{"formula": "ZnCdO₂", "sg": "#160", "case": "-0.5% biaxial strain in the (0001) plane", "xc": "PBEsol", "energy relative to the unstrained cell [meV/atom]": 0.393, "mean in-plane stress, positive in tension [GPa]": -0.789}
{"formula": "Hg₂GaK", "sg": "#216", "xc": "PBEsol", "formation energy [eV/atom]": -0.02}
{"formula": "tetragonal TiPbO₃", "sg": "#99", "case": "at 5 GPa", "xc": "PBEsol", "remark": "without LO-TO splitting", "highest zone-center phonon [cm-1]": 598, "expt.": "TiPbO3 (tetragonal, P4mm) at ambient pressure: highest zone-centre phonon 794 cm⁻¹ (single crystal, A1(LO3) mode, Raman)"}
{"formula": "TiSiC₂", "sg": "#186", "case": "+1.5% biaxial strain in the (0001) plane", "xc": "PBEsol", "hole mass (harmonic mean over directions) [m_e]": 0.743, "energy relative to the unstrained cell [meV/atom]": 4.704, "mean in-plane stress, positive in tension [GPa]": 4.641}
{"formula": "PbCsBr₂I", "sg": "#123", "xc": "GW (G₀W₀@PBE)", "calculated band gap [eV]": 2.06}
{"formula": "Sn₃Se₄S₂", "case": "two-dimensional (2D) nanosheet, +2% uniaxial strain in its plane, at right angles to a shortest lattice vector, other dimensions held", "xc": "r²SCAN", "mean distance to the nearest neighbour [Å]": 2.642, "height between the outermost atoms [Å]": 3.154, "shortest distance from S to its first shell of neighbours [Å]": 2.597, "longest distance from S to its first shell of neighbours [Å]": 2.602}
{"formula": "AlIn₃O₆", "sg": "#146", "xc": "PBEsol", "calculated smallest direct gap [eV]": 1.536}
{"formula": "Heusler MnCo₂Ti", "xc": "PBEsol", "magnetic moment [μB/atom]": 1.23}
{"formula": "Au6CdZrSe6", "sg": "R3", "xc": "PBE", "bulk modulus [GPa]": 22}
{"formula": "CrMn₄SbO₈", "sg": "#5", "xc": "PBE+U", "magnetic moment [μB/atom]": 0.00}
{"formula": "ZnMgO₂", "sg": "#166", "case": "+1% biaxial strain in the (0001) plane", "xc": "PBEsol", "energy relative to the unstrained cell [meV/atom]": 1.968, "mean in-plane stress, positive in tension [GPa]": 3.473}
{"formula": "AlAgTe₂", "sg": "#164", "xc": "PBEsol", "formation energy [eV/atom]": -0.17}
{"formula": "wurtzite MgO", "case": "at 4.5 GPa", "xc": "PBEsol", "static dielectric constant": 6.7, "expt.": "MgO (Fm-3m) at ambient pressure: static permittivity 9.64 (295 K, from infrared oscillator fit, infrared reflectivity fit)"}
{"formula": "SnCdO₂", "sg": "#99", "case": "on the lattice of MgSnO2", "xc": "LDA+U", "calculated smallest direct gap [eV]": 0.842}
{"formula": "AlGaO₃", "sg": "#161", "xc": "r²SCAN", "hole mass (harmonic mean over directions) [m_e]": 1.496}
{"formula": "SnGe₃HfSiN₈", "sg": "#6", "xc": "WC", "calculated band gap [eV]": 1.41}